MgPd2Ga in Fm-3m, cubic by DFT-LDA -> near-Fermi-level density of states (DOS, window half-width ≈ 0.2 eV) 0.386 states/eV per atom, average vF 8.739 10⁵ m/s
TaRhNiZn in I-4m2, tetragonal, with the lattice vectors of TaRhPtZn by r2SCAN meta-GGA (remark: doubtful: the average over energy may be far from the value at the Fermi level itself, and can even change the other way) -> near-Fermi-level density of states (DOS, window half-width ≈ 0.2 eV) 0.642 states/eV per atom, average vF 1.503 10⁵ m/s
Sc5Co4Pb in P4/mmm by HSE03 (remark: doubtful: it relaxed to a cell whose proportions differ from the given one's by over 8%) -> near-Fermi-level density of states (DOS, window half-width ≈ 0.2 eV) 0.334 states/eV per atom, spin polarisation of the electronic states near the Fermi level 2.32 %, maximum spin magnetic moment on a single atom 1.698 μB
cubic perovskite BaNbO3 in Pm-3m, cubic, biaxially strained by +1% in the (111) plane, cell otherwise fixed by SCAN+rVV10 -> near-Fermi-level density of states (DOS, window half-width ≈ 0.2 eV) 0.257 states/eV per atom, elastic strain energy 3.395 meV per atom, ⟨σ∥⟩ (tension positive) 4.223 GPa
SrMgGa4 in P6/mmm, hexagonal by SCAN+rVV10 -> near-Fermi-level density of states (DOS, window half-width ≈ 0.2 eV) 0.426 states/eV per atom
V4PbC2As in P-6m2, hexagonal by HSE06 hybrid DFT -> near-Fermi-level density of states (DOS, window half-width ≈ 0.2 eV) 0.493 states/eV per atom, polycrystalline shear modulus in the Voigt-Reuss-Hill approximation 89.90 GPa, isotropic Young's modulus in the Voigt–Reuss–Hill (VRH) scheme 230.2 GPa, elastic constant C11 286.9 GPa, elastic constant C12 110.6 GPa, elastic constant C13 122.5 GPa
Ti4C2AsSe in P-6m2, hexagonal by HSE06 hybrid DFT -> near-Fermi-level density of states (DOS, window half-width ≈ 0.2 eV) 0.295 states/eV per atom
Y3Fe2B2N3 in I4/mmm, tetragonal, AFM, alternating (101) planes by optB86b-vdW -> near-Fermi-level density of states (DOS, window half-width ≈ 0.2 eV) 0.526 states/eV per atom, maximum spin magnetic moment on a single atom 0.142 μB
Pt3Cu4 in R3m, rhombohedral, under an applied pressure of 3 GPa by TPSS -> near-Fermi-level density of states (DOS, window half-width ≈ 0.2 eV) 0.485 states/eV per atom
Cr3Fe5 in Cmmm, orthorhombic by DFT (PBEsol) (remark: doubtful) -> near-Fermi-level density of states (DOS, window half-width ≈ 0.2 eV) 1.089 states/eV per atom, spin polarisation of the electronic states near the Fermi level -18.94 %, maximum spin magnetic moment on a single atom 0.959 μB
VRu2MoN4 in P3m1, trigonal by BLYP -> near-Fermi-level density of states (DOS, window half-width ≈ 0.2 eV) 0.688 states/eV per atom
RuB in Immm by HSE06 hybrid DFT -> near-Fermi-level density of states (DOS, window half-width ≈ 0.2 eV) 0.226 states/eV per atom, average vF 8.091 10⁵ m/s, polycrystalline shear modulus in the Voigt-Reuss-Hill approximation 173.9 GPa, isotropic Young's modulus in the Voigt–Reuss–Hill (VRH) scheme 443.0 GPa, νH 0.274, vL (polycrystal) 7.770 km/s
Ta2Pd4Hg3 in C2/m, on the lattice of Ta2Pd4Au3 by DFT-LDA -> near-Fermi-level density of states (DOS, window half-width ≈ 0.2 eV) 0.567 states/eV per atom
TiPd2Ag4 in C2/m, at 20 GPa by MS1 -> near-Fermi-level density of states (DOS, window half-width ≈ 0.2 eV) 0.417 states/eV per atom
NbS in Fm-3m, cubic by GFN1-xTB (tight binding) -> near-Fermi-level density of states (DOS, window half-width ≈ 0.2 eV) 4.353 states/eV per atom, average vF 1.004 10⁵ m/s
Ca2Ni6SnC in R-3m, rhombohedral, biaxially strained by +2.4% in the (0001) plane, cell otherwise fixed by r2SCAN meta-GGA (remark: doubtful: the average over energy may be far from the value at the Fermi level itself, and can even change the other way) -> near-Fermi-level density of states (DOS, window half-width ≈ 0.2 eV) 0.551 states/eV per atom
Rh4CuAl5 in P4/mmm, tetragonal, biaxially strained by +2.4% in the (001) plane, cell otherwise fixed by DFT (PBEsol) (remark: doubtful) -> near-Fermi-level density of states (DOS, window half-width ≈ 0.2 eV) 0.318 states/eV per atom
ScPdSn in P-62m, hexagonal, -1% strain applied along the [0001] axis by LAK -> near-Fermi-level density of states (DOS, window half-width ≈ 0.2 eV) 0.304 states/eV per atom
Ru3Pt2NiAl2 in P4/mmm, tetragonal, strained +1.8% in shear between [001] and [110] by mBEEF -> near-Fermi-level density of states (DOS, window half-width ≈ 0.2 eV) 0.925 states/eV per atom
Sr3Pd in P6322, hexagonal by DFT (PBEsol) (remark: doubtful: the average over energy may be far from the value at the Fermi level itself, and can even change the other way) -> near-Fermi-level density of states (DOS, window half-width ≈ 0.2 eV) 0.504 states/eV per atom
FeHf2Ga2 in P4/mbm, tetragonal by DFT (PBEsol) -> near-Fermi-level density of states (DOS, window half-width ≈ 0.2 eV) 0.600 states/eV per atom, spin polarisation of the electronic states near the Fermi level -15.63 %, maximum spin magnetic moment on a single atom 1.622 μB
SrAgSb in P-6m2, hexagonal by vdW-DF3-opt2 -> near-Fermi-level density of states (DOS, window half-width ≈ 0.2 eV) 0.151 states/eV per atom
AuCu8 in I4/mmm by DFT-LDA -> near-Fermi-level density of states (DOS, window half-width ≈ 0.2 eV) 0.292 states/eV per atom
Au8In in I4/mmm, tetragonal by MS-B86bl (remark: doubtful) -> near-Fermi-level density of states (DOS, window half-width ≈ 0.2 eV) 0.328 states/eV per atom